DFT results

According to r²SCAN-D4//PBE0-D3(BJ), the gas-phase reaction MgCpPh → MgCp + Ph (remark: not checked against measurements) has a bond dissociation enthalpy at 298 K of 277.9 kJ/mol. According to ωB97M(2)//PBE0-D3(BJ), the gas-phase reaction CoCl2(NHMe2) → CoCl2 + HNMe2 (remark: this method missed its lab check) has a bond dissociation enthalpy at 298 K of 125.6 kJ/mol. According to r²SCAN-D4//PBE0-D3(BJ), the gas-phase reaction W(CO)5(py) → W(CO)4(py) + CO (py: pyridine) (remark: this method missed its lab check) has a bond dissociation enthalpy at 298 K of 189.1 kJ/mol. According to CCSD(T)//PBE0-D3(BJ), the gas-phase reaction Ru(C6H6)(C4H6) → Ru(C6H6) + butadiene (C4H6: butadiene) (remark: not checked against measurements) has a bond dissociation enthalpy at 298 K of 369.5 kJ/mol. According to ωB97M(2)//PBE0-D3(BJ), the gas-phase reaction WOBr4 → WOBr3 + Br has a bond dissociation enthalpy at 298 K of 208.7 kJ/mol. According to ωB97M(2)//PBE0-D3(BJ), the gas-phase reaction TiMeCl3 → TiMeCl2 + Cl has a bond dissociation enthalpy at 298 K of 413.4 kJ/mol. According to PBE0-D3(BJ), the gas-phase reaction BiPh3 → BiPh2 + Ph (remark: not checked against measurements) has a bond dissociation enthalpy at 298 K of 249.9 kJ/mol and a reaction entropy at 298 K and 1 bar of 197 J/(mol K). At the ωB97M-V//PBE0-D3(BJ) level, the gas-phase reaction Ni(MeCp)(allyl) → Ni(MeCp) + allyl (remark: not checked against measurements; unsure, as CCSD(T) disagrees) shows a bond dissociation enthalpy at 298 K of 288.9 kJ/mol, a Gibbs energy of reaction at 298 K and 1 bar of 230 kJ/mol, a Gibbs energy of reaction at 500 K and 1 bar of 190 kJ/mol and a Gibbs energy of reaction at 700 K and 1 bar of 150 kJ/mol.